First-principles data

[scalar-relativistic r2SCAN] isolated neutral Cr–Co diatomic system, CM-frame energies, classical scattering off the repulsive wall of the lowest electronic state found (remark: not checked against measurements): diffusion cross section at 100 eV = 2.90 Å², diffusion cross section at 300 eV = 1.83 Å², diffusion cross section at 1000 eV = 1.01 Å², diffusion cross section at 3000 eV = 0.531 Å²
[scalar-relativistic ωB97M-V] isolated neutral Li–Ta diatomic system, CM-frame energies, classical scattering off the repulsive wall of the lowest electronic state found (remark: not checked against measurements): diffusion cross section at 100 eV = 2.10 Å², diffusion cross section at 300 eV = 1.13 Å², diffusion cross section at 1000 eV = 0.512 Å², diffusion cross section at 3000 eV = 0.216 Å²
[scalar-relativistic r2SCAN] isolated neutral Al–Zn diatomic system, CM-frame energies, classical scattering off the repulsive wall of the lowest electronic state found (remark: not checked against measurements): diffusion cross section at 100 eV = 2.93 Å², diffusion cross section at 300 eV = 1.75 Å², diffusion cross section at 1000 eV = 0.862 Å², diffusion cross section at 3000 eV = 0.398 Å²
[scalar-relativistic PBE0] isolated neutral He–Cl diatomic system, CM-frame energies, classical scattering off the repulsive wall of the lowest electronic state found (remark: not checked against measurements): diffusion cross section at 100 eV = 1.12 Å², diffusion cross section at 300 eV = 0.536 Å², diffusion cross section at 1000 eV = 0.178 Å², diffusion cross section at 3000 eV = 0.0514 Å²
[scalar-relativistic CCSD(T)] isolated neutral Os–Bi diatomic system, CM-frame energies, classical scattering off the repulsive wall of the lowest electronic state found (remark: not checked against measurements; less sure, as one determinant describes the pair poorly): diffusion cross section at 100 eV = 6.14 Å², diffusion cross section at 300 eV = 4.07 Å²
[scalar-relativistic Hartree-Fock] isolated neutral N–S diatomic system, CM-frame energies, classical scattering off the repulsive wall of the lowest electronic state found (remark: not checked against measurements): diffusion cross section at 100 eV = 2.03 Å², diffusion cross section at 300 eV = 1.11 Å², diffusion cross section at 1000 eV = 0.448 Å², diffusion cross section at 3000 eV = 0.174 Å²
[scalar-relativistic ωB97M-V] isolated neutral B–Pt diatomic system, CM-frame energies, classical scattering off the repulsive wall of the lowest electronic state found (remark: not checked against measurements): diffusion cross section at 100 eV = 2.52 Å², diffusion cross section at 300 eV = 1.53 Å², diffusion cross section at 1000 eV = 0.742 Å², diffusion cross section at 3000 eV = 0.339 Å²
[scalar-relativistic Hartree-Fock] isolated neutral In–Bi diatomic system, CM-frame energies, classical scattering off the repulsive wall of the lowest electronic state found (remark: not checked against measurements): diffusion cross section at 100 eV = 5.97 Å², diffusion cross section at 300 eV = 3.96 Å², diffusion cross section at 1000 eV = 2.31 Å², diffusion cross section at 3000 eV = 1.29 Å²
[scalar-relativistic MP2] an isolated pair of neutral Kr and Bi atoms, lowest electronic state found, classical scattering by the repulsive part of the potential, by centre-of-mass energy (remark: not checked against measurements): diffusion cross section at 100 eV = 5.79 Å², diffusion cross section at 300 eV = 3.60 Å², diffusion cross section at 1000 eV = 2.02 Å², diffusion cross section at 3000 eV = 1.10 Å²
[scalar-relativistic LDA] isolated neutral Ne–Cs diatomic system, CM-frame energies, classical scattering off the repulsive wall of the lowest electronic state found (remark: not checked against measurements): diffusion cross section at 100 eV = 3.57 Å², diffusion cross section at 300 eV = 2.14 Å², diffusion cross section at 1000 eV = 1.06 Å²
[scalar-relativistic LDA] isolated neutral Si–Pd diatomic system, CM-frame energies, classical scattering off the repulsive wall of the lowest electronic state found (remark: not checked against measurements): diffusion cross section at 100 eV = 3.56 Å², diffusion cross section at 300 eV = 2.25 Å², diffusion cross section at 1000 eV = 1.14 Å², diffusion cross section at 3000 eV = 0.551 Å²
[scalar-relativistic PBE0] isolated neutral Ne–Hf diatomic system, CM-frame energies, classical scattering off the repulsive wall of the lowest electronic state found (remark: not checked against measurements): diffusion cross section at 100 eV = 3.25 Å², diffusion cross section at 300 eV = 1.93 Å², diffusion cross section at 1000 eV = 1.01 Å², diffusion cross section at 3000 eV = 0.504 Å²
[scalar-relativistic Hartree-Fock] isolated neutral Cr–Ge diatomic system, CM-frame energies, classical scattering off the repulsive wall of the lowest electronic state found (remark: not checked against measurements): diffusion cross section at 100 eV = 3.78 Å², diffusion cross section at 300 eV = 2.28 Å², diffusion cross section at 1000 eV = 1.14 Å², diffusion cross section at 3000 eV = 0.581 Å²
[scalar-relativistic r2SCAN] isolated neutral Li–Cu diatomic system, CM-frame energies, classical scattering off the repulsive wall of the lowest electronic state found (remark: not checked against measurements): diffusion cross section at 100 eV = 1.48 Å², diffusion cross section at 300 eV = 0.755 Å², diffusion cross section at 1000 eV = 0.307 Å², diffusion cross section at 3000 eV = 0.119 Å²
[scalar-relativistic Hartree-Fock] isolated neutral H–Os diatomic system, CM-frame energies, classical scattering off the repulsive wall of the lowest electronic state found (remark: not checked against measurements): diffusion cross section at 100 eV = 1.19 Å², diffusion cross section at 300 eV = 0.592 Å², diffusion cross section at 1000 eV = 0.229 Å², diffusion cross section at 3000 eV = 0.0847 Å²
[scalar-relativistic MP2] an isolated pair of neutral F and Mo atoms, lowest electronic state found, classical scattering by the repulsive part of the potential, by centre-of-mass energy (remark: not checked against measurements): diffusion cross section at 100 eV = 2.67 Å², diffusion cross section at 300 eV = 1.63 Å², diffusion cross section at 1000 eV = 0.850 Å²
[scalar-relativistic r2SCAN] isolated neutral Ni–Ta diatomic system, CM-frame energies, classical scattering off the repulsive wall of the lowest electronic state found (remark: not checked against measurements): diffusion cross section at 100 eV = 3.94 Å², diffusion cross section at 300 eV = 2.62 Å², diffusion cross section at 1000 eV = 1.55 Å², diffusion cross section at 3000 eV = 0.873 Å²
[scalar-relativistic CCSD(T)] isolated neutral Ru–Tl diatomic system, CM-frame energies, classical scattering off the repulsive wall of the lowest electronic state found (remark: not checked against measurements; less sure, as one determinant describes the pair poorly): diffusion cross section at 100 eV = 5.62 Å², diffusion cross section at 300 eV = 3.63 Å², diffusion cross section at 1000 eV = 2.10 Å²
[scalar-relativistic ωB97M-V] isolated neutral O–Hf diatomic system, CM-frame energies, classical scattering off the repulsive wall of the lowest electronic state found (remark: not checked against measurements): diffusion cross section at 100 eV = 2.71 Å², diffusion cross section at 300 eV = 1.71 Å², diffusion cross section at 1000 eV = 0.901 Å², diffusion cross section at 3000 eV = 0.438 Å²
[scalar-relativistic MP2] isolated neutral Ca–Pb diatomic system, CM-frame energies, classical scattering off the repulsive wall of the lowest electronic state found (remark: not checked against measurements): diffusion cross section at 100 eV = 5.05 Å², diffusion cross section at 300 eV = 3.04 Å², diffusion cross section at 1000 eV = 1.62 Å², diffusion cross section at 3000 eV = 0.841 Å²
[scalar-relativistic PBE0] isolated neutral He–Os diatomic system, CM-frame energies, classical scattering off the repulsive wall of the lowest electronic state found (remark: not checked against measurements): diffusion cross section at 100 eV = 1.68 Å², diffusion cross section at 300 eV = 0.905 Å², diffusion cross section at 1000 eV = 0.395 Å², diffusion cross section at 3000 eV = 0.159 Å²
[scalar-relativistic CCSD(T)] isolated neutral Se–Cd diatomic system, CM-frame energies, classical scattering off the repulsive wall of the lowest electronic state found (remark: not checked against measurements): diffusion cross section at 100 eV = 4.56 Å², diffusion cross section at 300 eV = 2.96 Å²
[scalar-relativistic CCSD(T)] isolated neutral H–Lu diatomic system, CM-frame energies, classical scattering off the repulsive wall of the lowest electronic state found (remark: not checked against measurements): diffusion cross section at 100 eV = 1.15 Å², diffusion cross section at 300 eV = 0.562 Å², diffusion cross section at 1000 eV = 0.220 Å², diffusion cross section at 3000 eV = 0.0814 Å²
[scalar-relativistic CCSD(T)] isolated neutral Ca–W diatomic system, CM-frame energies, classical scattering off the repulsive wall of the lowest electronic state found (remark: not checked against measurements; less sure, as one determinant describes the pair poorly): diffusion cross section at 100 eV = 4.22 Å², diffusion cross section at 300 eV = 2.64 Å², diffusion cross section at 1000 eV = 1.45 Å²